[r2SCAN meta-GGA] a Si dangling bond (backed by three Si) near the interface of HfO2 on Si(001), 0.7 Å into the Si from interface 2, the lower (001) face of Si against HfO2, total charge 0, reaction: Si-H + NH3 → Si-NH2 + H2 (remark: one path at one site in one model; an end point may not be fully relaxed; the products have a lower arrangement; not checked against measurements): energy of the final state relative to the neutral passivated site alone and NH3 in the gas = -0.57 eV